Within SevenNet-0+D3(BJ) (machine-learned potential), a neutral yttrium vacancy (site 2 of 2) in Sc₄Y₃N₇ (space group C2/m, monoclinic) (42-atom simulation cell, with respect to the elemental phases) is found to have a ΔE_f of 6.83 eV.
The (010) facet of Cu₂ClBr (space group Pmc2₁, orthorhombic) (t_film = 19.8 Å) was studied in DFT (PBEsol), where its E_surf equals -0.09 J m-2.
Within PBE+D3(BJ), Ga₃AlO₆ (space group R3, rhombohedral) (remark: doubtful: it includes the strain energy of another functional's geometry) is found to have a ΔE_f of -2.17 eV atom⁻¹.
The (010) surface of cerussite (PbCO3) (space group Pnma) (7.9 Å film) was studied in HSE06@PBE, where its calculated E_g^dir equals 5.262 eV. In the lab, bulk PbCO3 (Pnma) shows a band gap of 4.4 eV.
Within DFT (PBE), the (010) facet of W₄Mo (space group Fmmm, orthorhombic) (t_film = 8.9 Å) (remark: doubtful: it includes the strain energy of another functional's geometry) is found to have an E_surf of 3.20 J m-2.
Within r2SCAN meta-GGA, InGaAlSb₂As (space group Pm, monoclinic) is found to have a lattice parameter a of 7.526 Å, a unit-cell parameter b of 4.330 Å and a c-axis length of 10.63 Å.
The (110) facet of WMoN (space group Imma, orthorhombic) (t_film = 7.5 Å) was studied in DFT (PBE), where its workfunction equals 4.31 eV.
RuNiGe₂ (space group P2₁, monoclinic) was studied in DFT (PBEsol), where its lattice parameter a equals 4.698 Å, its unit-cell parameter b equals 4.759 Å, its c-axis length equals 4.739 Å, its volumetric mass density equals 9.560 g/cm^3, its mean NN distance equals 2.422 Å and its conventional-cell β equals 90.10 deg.